Simulation summary

Crystal & Symmetry & Case & Functional & Result \\
\hline
beta-Ti3Au & Pm-3n & Ag substituting for Au, 25% Ag & r²SCAN & density of states within about 0.4 eV of the Fermi energy 1.047 states/eV per atom \\
AlCuNi & P3m1, trigonal & - & PBEsol & density of states within about 0.4 eV of the Fermi energy 0.600 states/eV per atom \\
Cu$_3$AgPt & R3m, rhombohedral & neutral silver on the platinum site ($\mathrm{Ag_{Pt}}$), 35-atom cell & PBE & density of states within about 0.4 eV of the Fermi energy 0.355 states/eV per atom \\
NiFeB$_2$ & Amm2, orthorhombic & substitutional cobalt impurity at the nickel site ($\mathrm{Co_{Ni}}$), 1 in 6 & PBE & density of states within about 0.4 eV of the Fermi energy 0.456 states/eV per atom; near-E$_F$ spin polarization -4.94 %; net spin magnetisation per cell 6.016 μB; max. atomic spin moment m$_s$ 1.078 μB \\